Computed values

We ran harmonic transition-state theory on optB88-vdW//rev-vdW-DF2 on the reaction Ru(EtCp)2* + O* → Ru(EtCp)* + cyclo[C(CH2CH3)(O)CHCHCHCH]* on Ru(10-15) (remark: the same calculation in rev-vdW-DF2 missed its lab check on barriers; a much lower path may exist; only an estimate, as no saddle converged) and found that its log10(kf/s⁻¹) at 200 °C, per site at unit coverages is -2.7, its log10(kf/s⁻¹) at 300 °C, per site at unit coverages is -0.2, its log10(kf/s⁻¹) at 400 °C, per site at unit coverages is 1.6 and its log10(k_rev/s⁻¹) at 300 °C, per site at unit coverages is -6.8.

When the reaction C2H6* → 2 CH3* on Si-terminated C49-TiSi2(021) (axes a < c < b) is calculated with harmonic transition-state theory on optB88-vdW//rev-vdW-DF2 (remark: the same calculation in rev-vdW-DF2 missed its lab check on barriers), the decadic logarithm of the forward rate coefficient in s⁻¹ at 200 °C is -11.0, the decadic logarithm of the forward rate coefficient in s⁻¹ at 300 °C is -7.0, the decadic logarithm of the forward rate coefficient in s⁻¹ at 400 °C is -4.1, the log10(k_rev/s⁻¹) at 300 °C, per site at unit coverages is -13.5 and the reactive sticking coefficient at 300 °C (log10) is -18.6.

When the reaction Mo(C6H6)* → Mo(cyclo[CCHCHCHCHCH])* + H* on Mo(111) is calculated with harmonic transition-state theory on rev-vdW-DF2 (remark: this method missed its lab check on barriers), the decadic logarithm of the forward rate coefficient in s⁻¹ at 200 °C is 5.8, the decadic logarithm of the forward rate coefficient in s⁻¹ at 300 °C is 6.9, the decadic logarithm of the forward rate coefficient in s⁻¹ at 400 °C is 7.8 and the log10(k_rev/s⁻¹) at 300 °C, per site at unit coverages is 4.6.

When CH3NCCH2(ads) → CH2CNCH2(ads) + H(ads) on Si-terminated NiSi2(111) is calculated with harmonic transition-state theory on r2SCAN+rVV10//rev-vdW-DF2 (remark: the same calculation in rev-vdW-DF2 missed its lab check on barriers), the decadic logarithm of the forward rate coefficient in s⁻¹ at 200 °C is 1.4, the decadic logarithm of the forward rate coefficient in s⁻¹ at 300 °C is 3.3, the decadic logarithm of the forward rate coefficient in s⁻¹ at 400 °C is 4.7, the log10(k_rev/s⁻¹) at 300 °C, per site at unit coverages is 7.9 and the reactive sticking coefficient at 300 °C (log10) is 0.0.

When the surface step NH3* + F* ⟶ NH2* + HF* on CoSi2(111) terminated by Si is calculated with harmonic transition-state theory on RPBE//rev-vdW-DF2 (remark: a lower minimum lies just before the saddle), the log10(kf/s⁻¹) at 200 °C, per site at unit coverages is 0.8, the log10(kf/s⁻¹) at 300 °C, per site at unit coverages is 2.9 and the log10(kf/s⁻¹) at 400 °C, per site at unit coverages is 4.4.

When the reaction C2H6* → C2H5* + H* on Al/Ir-terminated IrAl(110) is calculated with harmonic transition-state theory on rev-vdW-DF2 (remark: this method missed its lab check on barriers), the decadic logarithm of the forward rate coefficient in s⁻¹ at 200 °C is 5.9, the decadic logarithm of the forward rate coefficient in s⁻¹ at 300 °C is 6.8, the decadic logarithm of the forward rate coefficient in s⁻¹ at 400 °C is 7.5, the log10(k_rev/s⁻¹) at 300 °C, per site at unit coverages is 6.4 and the reactive sticking coefficient at 300 °C (log10) is -5.3.

We ran harmonic transition-state theory on rev-vdW-DF2 on the Cl-transfer step from adsorbed AlH2Cl to the Ir(111) surface, AlH2Cl* → AlH2* + Cl* (remark: this method missed its lab check on barriers; a bond is so stretched that an adsorbate may be little more than its pieces; the barrier may be far too high, as the path may not begin at the reactant's lowest pose) and found that its decadic logarithm of the forward rate coefficient in s⁻¹ at 200 °C is -1.4, its decadic logarithm of the forward rate coefficient in s⁻¹ at 300 °C is 1.1, its decadic logarithm of the forward rate coefficient in s⁻¹ at 400 °C is 2.8 and its log10(k_rev/s⁻¹) at 300 °C, per site at unit coverages is 10.4.

We ran harmonic transition-state theory on rev-vdW-DF2 on the surface step [Al(C2H5)2(acac)]_ads → [Al(C2H5)2]_ads + [acac]_ads on the Al/Ni-terminated (110) facet of NiAl (acac: acetylacetonate) (remark: this method missed its lab check on barriers; DFT didn't follow the whole path) and found that its decadic logarithm of the forward rate coefficient in s⁻¹ at 200 °C is 1.9, its decadic logarithm of the forward rate coefficient in s⁻¹ at 300 °C is 4.0, its decadic logarithm of the forward rate coefficient in s⁻¹ at 400 °C is 5.6, its log10(k_rev/s⁻¹) at 300 °C, per site at unit coverages is 4.2 and its reactive sticking coefficient at 300 °C (log10) is -7.5.

We ran harmonic transition-state theory on rev-vdW-DF2 on the reaction Rh(acac)(cod)* → Rh(cyclo[CH2CH2CHCHCH2CHCHCH])(acac)* + H* on Rh(111) precovered with 10.2 Si per nm² (1.57 nm² cell, acac: acetylacetonate, cod: 1,5-cyclooctadiene) (remark: this method missed its lab check on clean surfaces' barriers; a bond is so stretched that an adsorbate may be little more than its pieces; an adsorbed state may be short-lived; the barrier may be far too high, as the path may not begin at the reactant's lowest pose; the surface itself rearranges; only an estimate, as no saddle converged; may be too fast, as any rise to the separated fragments isn't counted) and found that its decadic logarithm of the forward rate coefficient in s⁻¹ at 200 °C is 0.6, its decadic logarithm of the forward rate coefficient in s⁻¹ at 300 °C is 2.8 and its decadic logarithm of the forward rate coefficient in s⁻¹ at 400 °C is 4.3.

We ran harmonic transition-state theory on rev-vdW-DF2 on the reaction BO* → B* + O* on Al-terminated θ-CuAl2(001) (remark: this method missed its lab check on barriers) and found that its decadic logarithm of the forward rate coefficient in s⁻¹ at 200 °C is 5.3, its decadic logarithm of the forward rate coefficient in s⁻¹ at 300 °C is 6.6, its decadic logarithm of the forward rate coefficient in s⁻¹ at 400 °C is 7.4 and its log10(k_rev/s⁻¹) at 300 °C, per site at unit coverages is 0.5.

We ran harmonic transition-state theory on optB88-vdW//rev-vdW-DF2 on the reaction cyclo[CH(O)CH2CHCHCHCH2CH2CH]* + O* → cyclo[CH(O)CH2CHCHCHCHCH2CH]* + OH* on Cu(111) (remark: the same calculation in rev-vdW-DF2 missed its lab check on barriers) and found that its log10(kf/s⁻¹) at 200 °C, per site at unit coverages is 8.1, its log10(kf/s⁻¹) at 300 °C, per site at unit coverages is 9.0, its log10(kf/s⁻¹) at 400 °C, per site at unit coverages is 9.6 and its log10(k_rev/s⁻¹) at 300 °C, per site at unit coverages is 4.6.

When *CoH(PF2)(PF3)2 → *Co(PF2)(PF3)2 + *H on the Al/Co-terminated CoAl(110) facet is calculated with harmonic transition-state theory on optB88-vdW//rev-vdW-DF2 (remark: the same calculation in rev-vdW-DF2 missed its lab check on barriers; the program warned about an electronic state), the decadic logarithm of the forward rate coefficient in s⁻¹ at 200 °C is 12.3, the decadic logarithm of the forward rate coefficient in s⁻¹ at 300 °C is 12.5, the decadic logarithm of the forward rate coefficient in s⁻¹ at 400 °C is 12.6 and the log10(k_rev/s⁻¹) at 300 °C, per site at unit coverages is 10.2.

When the reaction Mo((CH3)3CN)2(NH)* → Mo((CH3)3CN)(NH)* + (CH3)3CN* on Mo/N-terminated β-Mo2N(001) is calculated with harmonic transition-state theory on r2SCAN+rVV10//rev-vdW-DF2 (remark: the same calculation in rev-vdW-DF2 missed its lab check on barriers; the program warned about an electronic state), the decadic logarithm of the forward rate coefficient in s⁻¹ at 200 °C is 0.4, the decadic logarithm of the forward rate coefficient in s⁻¹ at 300 °C is 2.5, the decadic logarithm of the forward rate coefficient in s⁻¹ at 400 °C is 4.1 and the log10(k_rev/s⁻¹) at 300 °C, per site at unit coverages is 2.4.

We ran harmonic transition-state theory on RPBE//rev-vdW-DF2 on the reaction Ti(N(CH3)2)2(HCl)(NH)Cl* → Ti(N(CH3)2)2(NH)Cl* + HCl* on N/Ti-terminated TiN(100) (remark: freeing the products takes more than this barrier; only an estimate, as no saddle converged; a reactant or product has no intact minimum) and found that its decadic logarithm of the forward rate coefficient in s⁻¹ at 200 °C is 13.0, its decadic logarithm of the forward rate coefficient in s⁻¹ at 300 °C is 13.1 and its decadic logarithm of the forward rate coefficient in s⁻¹ at 400 °C is 13.1.

When the reaction Mo(PF3)4* → Mo(PF3)3* + PF3* on Si-terminated tetragonal MoSi2(112) is calculated with harmonic transition-state theory on rev-vdW-DF2 (remark: this method missed its lab check on barriers; the surface itself rearranges), the decadic logarithm of the forward rate coefficient in s⁻¹ at 200 °C is 9.9, the decadic logarithm of the forward rate coefficient in s⁻¹ at 300 °C is 10.5 and the decadic logarithm of the forward rate coefficient in s⁻¹ at 400 °C is 11.0.

When the Langmuir–Hinshelwood step ScI* + H* → Sc* + HI* on the Al/Sc-terminated (111) face of Al3Sc is calculated with harmonic transition-state theory on RPBE//rev-vdW-DF2 (remark: no saddle, and the path may rise further), the log10(kf/s⁻¹) at 200 °C, per site at unit coverages is -13.8, the log10(kf/s⁻¹) at 300 °C, per site at unit coverages is -8.8 and the log10(kf/s⁻¹) at 400 °C, per site at unit coverages is -5.3.

When the surface step Ta(CH3)3Cl2* + H* ⟶ Ta(CH3)2Cl2* + CH4* on TaSi2(10-12) terminated by Si is calculated with harmonic transition-state theory on rev-vdW-DF2 (remark: this method missed its lab check on barriers), the log10(kf/s⁻¹) at 200 °C, per site at unit coverages is 4.8, the log10(kf/s⁻¹) at 300 °C, per site at unit coverages is 6.4 and the log10(kf/s⁻¹) at 400 °C, per site at unit coverages is 7.5.

When the reaction Al(CH2CHCH2)(N(CH3)2)* → Al(N(CH3)2)* + CH2CHCH2* on Al/Rh-terminated RhAl(110) is calculated with harmonic transition-state theory on RPBE//rev-vdW-DF2, the decadic logarithm of the forward rate coefficient in s⁻¹ at 200 °C is 9.9, the decadic logarithm of the forward rate coefficient in s⁻¹ at 300 °C is 10.7, the decadic logarithm of the forward rate coefficient in s⁻¹ at 400 °C is 11.2 and the log10(k_rev/s⁻¹) at 300 °C, per site at unit coverages is 5.8.

We ran harmonic transition-state theory on r2SCAN+rVV10//rev-vdW-DF2 on the reaction SiH2* → SiH* + H* on Si-terminated MnP-type RhSi(011) (axes b < a < c) (remark: the same calculation in rev-vdW-DF2 missed its lab check on barriers; the saddle has no imaginary mode on a rigid slab) and found that its decadic logarithm of the forward rate coefficient in s⁻¹ at 200 °C is 7.8, its decadic logarithm of the forward rate coefficient in s⁻¹ at 300 °C is 8.7, its decadic logarithm of the forward rate coefficient in s⁻¹ at 400 °C is 9.3 and its log10(k_rev/s⁻¹) at 300 °C, per site at unit coverages is 8.7.

We ran harmonic transition-state theory on optB88-vdW//rev-vdW-DF2 on the reaction chain-C6* → 2 CCC* on Ni-terminated δ-Ni2Si(100) (axes b < a < c) (chain-C6: a chain of bare carbon atoms) (remark: the same calculation in rev-vdW-DF2 missed its lab check on barriers; the surface itself rearranges; a much lower path may exist) and found that its decadic logarithm of the forward rate coefficient in s⁻¹ at 200 °C is -9.8, its decadic logarithm of the forward rate coefficient in s⁻¹ at 300 °C is -6.0, its decadic logarithm of the forward rate coefficient in s⁻¹ at 400 °C is -3.3 and its log10(k_rev/s⁻¹) at 300 °C, per site at unit coverages is 5.8.

When the H-transfer step from adsorbed CH3C(CH)N to the Co(0001) surface, CH3C(CH)N* → CH3C(C)N* + H* is calculated with harmonic transition-state theory on rev-vdW-DF2 (remark: this method missed its lab check on barriers), the decadic logarithm of the forward rate coefficient in s⁻¹ at 200 °C is 7.5, the decadic logarithm of the forward rate coefficient in s⁻¹ at 300 °C is 8.5, the decadic logarithm of the forward rate coefficient in s⁻¹ at 400 °C is 9.2 and the log10(k_rev/s⁻¹) at 300 °C, per site at unit coverages is 8.3.

When the reaction Ni(Cp)* + O* → Ni(cyclo[CCHCHCHCH])* + OH* on Ni(111) is calculated with harmonic transition-state theory on r2SCAN+rVV10//rev-vdW-DF2 (remark: the same calculation in rev-vdW-DF2 missed its lab check on barriers), the log10(kf/s⁻¹) at 200 °C, per site at unit coverages is 0.4, the log10(kf/s⁻¹) at 300 °C, per site at unit coverages is 2.5, the log10(kf/s⁻¹) at 400 °C, per site at unit coverages is 4.0 and the log10(k_rev/s⁻¹) at 300 °C, per site at unit coverages is 2.9.

We ran harmonic transition-state theory on rev-vdW-DF2 on H loss from Ta(NH)Br2* to give TaNBr2* and H* on the N-terminated (10-11) facet of epsilon-TaN (remark: this method missed its lab check on barriers) and found that its decadic logarithm of the forward rate coefficient in s⁻¹ at 200 °C is 3.5, its decadic logarithm of the forward rate coefficient in s⁻¹ at 300 °C is 5.2, its decadic logarithm of the forward rate coefficient in s⁻¹ at 400 °C is 6.4 and its log10(k_rev/s⁻¹) at 300 °C, per site at unit coverages is -1.5.

We ran harmonic transition-state theory on r2SCAN+rVV10//rev-vdW-DF2 on Al(CH3CH(CH3)O)(C2H5)2* → Al(C2H5)2* + CH3CH(CH3)O* on the Al-terminated γ-TiAl(110) surface (remark: the same calculation in rev-vdW-DF2 missed its lab check on barriers; the slab's lower magnetic state isn't used; a reactant or product has no intact minimum) and found that its decadic logarithm of the forward rate coefficient in s⁻¹ at 200 °C is 3.7, its decadic logarithm of the forward rate coefficient in s⁻¹ at 300 °C is 5.3, its decadic logarithm of the forward rate coefficient in s⁻¹ at 400 °C is 6.5 and its reactive sticking coefficient at 300 °C (log10) is 0.0.